formula, system, functional, remark, mean static electronic polarisability [Å3]
gaseous MoF4Cl2, name: dichlorotetrafluoromolybdenum, ωB97M-V without VV10//ωB97X-D3(BJ), not checked against measurements, 12.5
gaseous Mo(CO)5(PF3), name: pentacarbonyl(trifluorophosphine)molybdenum, ωB97M-V without VV10//ωB97X-D3(BJ), not checked against measurements, 21.9
gaseous Y(iPr-fmd)2, "name: bis(N,N'-diisopropylformamidinato)yttrium", ωB97M-V without VV10//ωB97X-D3(BJ), not checked against measurements, 43.7
gaseous HfF4(NH3), name: amminetetrafluorohafnium, ωB97M-V without VV10//ωB97X-D3(BJ), not checked against measurements, 6.98
gaseous CdF, name: cadmium monofluoride, ωB97M-V without VV10//ωB97X-D3(BJ), not checked against measurements, 6.13
gaseous OsS2, name: osmium disulfide, ωB97M-V without VV10//ωB97X-D3(BJ), not checked against measurements, 13.1
gaseous RuO2Cl2, name: dichlorodioxoruthenium, ωB97M-V without VV10//ωB97X-D3(BJ), not checked against measurements, 10.7
gaseous InHFCl, name: chlorofluorohydridoindium, ωB97M-V without VV10//ωB97X-D3(BJ), not checked against measurements, 7.14
gaseous Ge(allyl)Cl3, name: (allyl)trichlorogermane, ωB97M-V without VV10//ωB97X-D3(BJ), not checked against measurements, 16.2
gaseous InMe2(dmp), name: (3-dimethylaminopropyl)dimethylindium (DADI), ωB97M-V without VV10//ωB97X-D3(BJ), not checked against measurements, 19.7
gaseous FeF2(CO)4, name: tetracarbonyldifluoroiron, ωB97M-V without VV10//ωB97X-D3(BJ), not checked against measurements; a ground state's spin is unsure, 12.3
gaseous SnMe3(GeH3), name: (germyl)trimethyltin, ωB97M-V without VV10//ωB97X-D3(BJ), not checked against measurements, 17.4
gaseous GaCl(OH2), name: aquachlorogallium, ωB97M-V without VV10//ωB97X-D3(BJ), not checked against measurements, 8.79
gaseous InH2(NH3), name: amminedihydridoindium, ωB97M-V without VV10//ωB97X-D3(BJ), not checked against measurements, 9.94
gaseous SiEtF, name: ethylfluorosilicon, ωB97M-V without VV10//ωB97X-D3(BJ), not checked against measurements, 8.52
gaseous GaMe2(dmp), name: (3-dimethylaminopropyl)dimethylgallium, ωB97M-V without VV10//ωB97X-D3(BJ), not checked against measurements, 18.3
gaseous Rh(C2H4), name: (ethylene)rhodium, ωB97M-V without VV10//ωB97X-D3(BJ), not checked against measurements, 8.65
gaseous PI3, name: phosphorus triiodide, ωB97M-V without VV10//ωB97X-D3(BJ), not checked against measurements, 20.0
gaseous InMe2(OSiH3), name: dimethyl(siloxo)indium, ωB97M-V without VV10//ωB97X-D3(BJ), not checked against measurements, 13.6
gaseous RuCl3(NH2), name: amidotrichlororuthenium, ωB97M-V without VV10//ωB97X-D3(BJ), not checked against measurements, 14.3
gaseous MoO(Me-amd)2, "name: bis(N,N'-dimethylacetamidinato)oxomolybdenum", ωB97M-V without VV10//ωB97X-D3(BJ), not checked against measurements, 25.1
gaseous SnMe(NH2)3, name: triamido(methyl)tin, ωB97M-V without VV10//ωB97X-D3(BJ), not checked against measurements, 11.9
gaseous BMe(NH2)2, name: diamino(methyl)borane, ωB97M-V without VV10//ωB97X-D3(BJ), not checked against measurements, 6.97
gaseous Se(NEtMe)(OH), name: (ethylmethylamido)(hydroxo)selenium, ωB97M-V without VV10//ωB97X-D3(BJ), not checked against measurements, 11.9